Cu2GeSb2S6 (P-42m) by optB86b-vdW → volume 23.6 Å³ per atom